GeSiTe3 in R-3, temperature: 300 by r²SCAN+rVV10 => c-axis phonon thermal conductivity κ_ph at T = 300 K (Boltzmann transport equation, r²SCAN meta-GGA) 0.46 W/m·K